Computed values

compound & space group & system & method & remark & result \\
\hline
Al2OY4 & I4/mmm & - & r2SCAN meta-GGA & the crystal is unstable & energy liberated by reaction with solid Al 2.56 eV per Al atom \\
BaMg3Ge2 & C2/m & - & r2SCAN meta-GGA & the crystal is unstable & energy liberated by reaction with solid Al 0.47 eV per Al atom \\
cubic AlPt3 & - & - & r2SCAN meta-GGA & the crystal is unstable & energy liberated by reaction with solid Al 2.40 eV per Al atom \\
Al4Ca2CuGe2 & I4/mmm & - & r2SCAN meta-GGA & the crystal is unstable & energy liberated by reaction with solid Al 0.68 eV per Al atom \\
AuCaGa & Pnma & - & r2SCAN meta-GGA & - & energy liberated by reaction with solid Al 0.39 eV per Al atom; mass of Al taken up in step 1 relative to initial sample mass 17.6 % \\
Al5Ni2Zr & I4/mmm & species: Al, start: crystal & r2SCAN meta-GGA & - & energy liberated by reaction with solid Al 0.31 eV per Al atom; mass of Al taken up in step 1 relative to initial sample mass 7.9 % \\
AlLi2Pt & F-43m & - & r2SCAN meta-GGA & - & energy liberated by reaction with solid Al 0.79 eV per Al atom; mass of Al taken up in step 1 relative to initial sample mass 11.4 % \\